Computed values

formula  system  theory  remark  result
CH2CHCHCH2O on Rh(111)  -  rev-vdW-DF2  this method missed its lab check  formation energy (against CH4(g), H2O(g) and H2(g)) 3.26 eV
C on Si's site near the interface of nitrided SiO2 on 4H-SiC(11-20)  6.8 Å into the 4H-SiC from interface 2, at a site bonded to 4 C, Fermi level at the VBM of 4H-SiC, against graphite and Si  HSE06  one site in one model; not checked against measurements  formation energy (charge 0) 3.73 eV
N on O's site in amorphous In-Ga-Zn oxide (In:Ga:Zn = 1:1:2)  at an O site originally bonded to Ga at 1.86 Å, Ga at 1.88 Å, Zn at 1.99 Å, Fermi level at the conduction band minimum, against ½N2 and ½O2  HISS  a learned potential made the glass; not checked against measurements, and a related check on crystals missed; a single hole may be bound too weakly; one site in one model  formation energy (charge 0) 4.53 eV
atomic O adsorbed on Mo(321)  -  r2SCAN+rVV10//rev-vdW-DF2  the same calculation in rev-vdW-DF2 missed its lab check  formation energy (against H2O(g) and H2(g)) -1.94 eV
fluorine interstitial (F_i) in a-In-Ga-Zn-O with In:Ga:Zn = 5:1:6  site where it relaxes to a fluoride ion in the -1 charge state, F coordinated to In (2.09 Å) and Zn (2.09 Å), Fermi level at the CBM, relative to ½F2  HISS  a learned potential made the glass; not checked against measurements; one site in one model  formation energy (charge -1) -3.73 eV
peroxide state of self-trapped holes (charge +2) in amorphous In-Ga oxide with cation ratio In:Ga = 1:5  in the few-Å vicinity of a VBM O atom, initially threefold coordinated (Ga 1.82 Å, Ga 2.07 Å, In 2.08 Å), electron chemical potential at the CBM, w.r.t. the pristine film  DD-PBE0  a learned potential made the glass; not checked against measurements, and a related check on crystals missed; one site in one model  formation energy (charge +2) 5.68 eV
single F-for-O substitution in an amorphous oxide with cation composition In:Ga:Zn = 4:1:1  O site, originally CN = 3 with r(O–Ga) = 1.85, 1.87 Å and r(O–In) = 2.13 Å, E_C − E_F = 0, w.r.t. ½F2 and ½O2  r2SCAN  a learned potential made the glass; not checked against measurements; one site in one model  formation energy (charge +1) -1.06 eV
CH3CHCHC adsorbed on Ir(111)  -  RPBE//rev-vdW-DF2  the same calculation in rev-vdW-DF2 missed its lab check  formation energy (against CH4(g) and H2(g)) 4.26 eV
interstitial Cl in amorphous In-Zn oxide (In:Zn = 1:2)  mean over sites, Fermi level at the conduction band minimum, against ½Cl2  HSE06  a learned potential made the glass; not checked against measurements  formation energy (charge -1) -0.56 eV
adsorbed cyclo[CH2CHCHCHCHCH] on the Ru/Si-terminated CsCl-type RuSi(110) surface  -  r2SCAN+rVV10//rev-vdW-DF2  the same calculation in rev-vdW-DF2 missed its lab check  formation energy (against CH4(g) and H2(g)) 6.18 eV
H adatom on Si-terminated tetragonal MoSi2(112)  -  optB88-vdW//rev-vdW-DF2  the same calculation in rev-vdW-DF2 missed its lab check  formation energy (against H2(g)) -0.54 eV
interstitial fluorine in amorphous indium gallium oxide (In:Ga = 2:1)  site of a threefold-coordinated fluoride anion at charge -1, F bound to Ga at 1.93 Å and In at 2.18 and 2.48 Å, E_F at the bottom of the conduction band, with respect to ½F2  HSE06  a learned potential made the glass; not checked against measurements; one site in one model; includes a lasting rearrangement of the glass  formation energy (charge -1) -2.62 eV
MoO2(HCl)NCl adsorbed on Mo/N-terminated β-Mo2N(001)  -  r2SCAN+rVV10//rev-vdW-DF2  the same calculation in rev-vdW-DF2 missed its lab check; some starts fell apart, so it may be short-lived  formation energy (against Mo(s), HCl(g), NH3(g), H2O(g) and H2(g)) -4.39 eV
CH2C(CH)OH adsorbed on Ni(111)  -  RPBE//rev-vdW-DF2  the same calculation in rev-vdW-DF2 missed its lab check  formation energy (against CH4(g), H2O(g) and H2(g)) 4.58 eV
H interstitial near the interface of noncrystalline SiO2 on noncrystalline InGaZnO4 (model 2)  d = 0.6 Å from interface 1 into a-InGaZnO4, bonding: 1 O (q = +1), 1 In + 1 Zn (q = -1), E_F = VBM of a-InGaZnO4, reference: molecular H2  r2SCAN  one site in one model; not checked against measurements  formation energy (charge -1) 2.33 eV
Al(CH3)2ClI(ads) on θ-CuAl2(001) (Al-term., 8.2 Cl/nm² preadsorbed)  A = 1.46 nm²  optB88-vdW//rev-vdW-DF2  the same calculation in rev-vdW-DF2 missed its lab check on clean surfaces; the surface itself rearranges; the layer rearranges into a higher form than its reference, and a lower one may exist  formation energy (against Al(s), CH4(g), HCl(g), HI(g) and H2(g)) -1.93 eV; change in adsorption energy from the clean surface (positive if weaker) 1.23 eV
single Cl-for-O substitution in an amorphous oxide with cation composition In:Ga:Zn = 1:3:6  averaged over sites, Fermi level at E_C, chemical potentials from ½Cl2 and ½O2  DD-PBE0  a learned potential made the glass; not checked against measurements; some of its traps are shallow in r2SCAN, and may ionise in a larger cell  formation energy (charge -1) 2.09 eV
adsorbed CH3CH(CH3)NC(CH3)NC(CH2)CH3 on Co/Si-terminated CoSi(100)  -  rev-vdW-DF2  this method missed its lab check  formation energy (against CH4(g), NH3(g) and H2(g)) 5.08 eV
atomic H adsorbed on Si-terminated NbSi2(10-12)  -  RPBE//rev-vdW-DF2  the same calculation in rev-vdW-DF2 missed its lab check  formation energy (against H2(g)) -0.32 eV
one added water molecule (whole or as two hydroxyls) in amorphous Ga-Zn oxide (Ga:Zn = 1:1)  at a site beside a void where it rests at charge 0 as two hydroxyls, with O bonded to Ga at 1.88 Å, Ga at 1.98 Å, and O bonded to Ga at 2.00 Å, Ga at 2.14 Å, Ga at 2.20 Å, Fermi level at the conduction band minimum, against water vapour  HISS  a learned potential made the glass; not checked against measurements, and a related check on crystals missed; without dispersion; one site in one model  formation energy (charge 0) -0.31 eV
substitutional N on the O site in amorphous In-Ga-O (In:Ga = 1:2)  n-type limit (E_F at the CBM), chemical potentials set by ½N2 and ½O2, original first shell of the O site: Ga at 1.78 Å, In at 2.05 and 2.12 Å  DD-PBE0  a learned potential made the glass; not checked against measurements, and a related check on crystals missed; a single hole may be bound too weakly; one site in one model  formation energy (charge 0) 4.68 eV
interstitial fluorine in amorphous indium zinc oxide (In:Zn = 1:3)  site where it relaxes to a fluoride ion in the -1 charge state, d(F–Zn) = 2.09, 2.10, 2.21 Å, E_F = E_C, μ_F = ½E(F2)  HSE06  a learned potential made the glass; not checked against measurements; one site in one model  formation energy (charge -1) -2.76 eV
interstitial H atom in the vicinity of the a-ZrO2/a-Al2O3 interface  distance to interface 1 = 3.3 Å, in a-ZrO2, CN(O) = 1 at q = +1, CN(Zr) = 2 at q = -1, E_F - E_VBM(a-ZrO2) = 0, μ referenced to H2 molecules  HSE06  one site in one model; not checked against measurements  formation energy (charge +1) -3.28 eV; formation energy (charge 0) 2.53 eV; formation energy (charge -1) 4.47 eV
CH3C(C)CHC(C)CH3 on the (0001) surface of ruthenium precovered with 2.0 CN species per nm²  A = 1.02 nm²  RPBE//rev-vdW-DF2  the same calculation in rev-vdW-DF2 missed its lab check on clean surfaces  formation energy (against CH4(g) and H2(g)) 7.27 eV; change in adsorption energy from the clean surface (positive if weaker) 0.13 eV